Task: estimate the r2SCAN+rVV10 shifted to the HSE06 gap result for CaCd3Cl8 (R-3m, rhombohedral).
Answer: n(E ⊥ c) at 589 nm 1.84 and real part of the refractive index for E ∥ c at 589 nm 1.80

Task: estimate the r2SCAN+U shifted to the HSE06 gap result for Ba2CaCuFe2F14 (C2/c).
Answer: long-wavelength index of refraction 1.50, electronic dielectric constant 2.26, 589 nm refractive index 1.51, Δn (long-wavelength limit) 0.007, Δn(589 nm) 0.007 and Vd 84

Q: What does DFT-r2SCAN give for Y2ZnGa (P4/mmm, tetragonal)?
A: The D(EF) is 0.60 per eV per atom.

Q: What does GW (G0W0@r2SCAN) give for SrCrSeO6 (C2)?
A: The calculated Eg^dir is 2.36 eV, the calculated Eg (with SOC) is 2.35 eV, the QP weight at the VBM is 0.70 and the QP weight at the CBM is 0.69.